Simulation summary

| Formula | Case | Functional | Remark | Energy relative to the bulk α (corundum, R-3c) phase and free H2O at 0 K [meV per cation] |
|---|---|---|---|---|
| a free-standing (0001) film of 8 cation layers cut from α (corundum, R-3c) Al2O3 | indexed on a 4.8 × 4.8 × 13.0 Å cell, with 3 H2O taken up on each face per 20 Å² cell | r2SCAN on r2SCAN+rVV10 geometries | not checked against measurements | -90.4 |